{"compound": "intermediate in the aqueous cleavage of the Si-C bond of SiF3-CH2SiH3 (a cluster model of SiC or SiCO) by H3PO4", "system": "3 further explicit waters, etchant at 1 mol/L, associative path; at this point: adduct", "method": "B3LYP-D4/C-PCM", "length of the Si–C bond to the leaving group [Å]": 1.899}
{"compound": "first intermediate in the aqueous cleavage of the Si-C bond of SiF3-CH2NH2 (a cluster model of a low-k film, as made or after a plasma) by F⁻", "system": "3 further explicit waters, etchant at 1 mol/L, associative path; at this point: adduct", "method": "B3LYP-D4/C-PCM", "length of the Si–C bond to the leaving group [Å]": 1.895, "Si–O bond distance (new bond) [Å]": 1.676, "∠(new ligand–central atom–leaving group) [degrees]": 123}
{"compound": "second transition state in the aqueous cleavage of the Si-C bond of Si(OH)2F-CH3 (a cluster model of a low-k organosilicate) by OH⁻ with N(CH3)4⁺", "system": "3 further explicit waters, etchant at 1 mol/L, its parts already together, associative path; at this point: Si-C breaks and H transfer", "method": "B3LYP-D4/C-PCM", "length of the Si–C bond to the leaving group [Å]": 2.564, "imaginary frequency magnitude [cm⁻¹]": 1124}
{"compound": "transition state of the gas-phase ligand exchange Mo(CH2CHCH2)4 + SiH3N(CH3)2 → Mo(CH2CHCH2)3(N(CH3)2) + SiH3CH2CHCH2", "system": "on the S = 0 spin surface", "method": "ωB97X-D3(BJ)", "length of the developing silicon–carbon bond [Å]": 2.23, "Mayer bond order of the developing silicon–carbon bond": 0.56}
{"compound": "first TS for cleaving the Si-C bond of an organosilicate low-k cluster, Si(OH)3-CH3, by aqueous HF2⁻", "system": "4 further explicit waters, etchant at 1 mol/L, associative path; at this point: Si-F forms", "method": "B3LYP-D4/C-PCM", "length of the Si–C bond to the leaving group [Å]": 1.858, "imaginary frequency magnitude [cm⁻¹]": 155, "r(Si–F, forming) [Å]": 2.308, "∠(forming bond, bond to LG) [degrees]": 83}
{"compound": "pre-reaction complex of the gas-phase ligand exchange Pt(CH2CHCH2)2 + Si2H6 → PtH(CH2CHCH2) + CH2CHCH2SiH2SiH3", "system": "singlet state", "method": "ωB97X-D3(BJ)", "r_Si–C (bond formed during the reaction) [Å]": 2.88, "Mayer bond index of the Si-C bond that the reaction creates": 0.17}